## rhombohedral NaN3
DD-PBE0 results
calculated smallest direct gap: 8.196 eV

## ordered Cd0.5Zn0.5Te (Pmm2)
MACE-MPA-0 (machine-learned potential) results
lowest optical phonon at the zone centre (negative if imaginary): 26.73 cm⁻¹

## In2 P2 S2 Se1 Te5 (P1), +1% [010] uniaxial strain, lateral dimensions fixed
DFT-r2SCAN results
remark: without LO-TO splitting
highest zone-center phonon: 518 cm⁻¹

## F4 Hg1 Sr1 (P4/mmm)
HSE06+BSE results
binding energy of the lowest direct exciton: 1.398 eV
refractive index at 589 nm with excitons: 1.711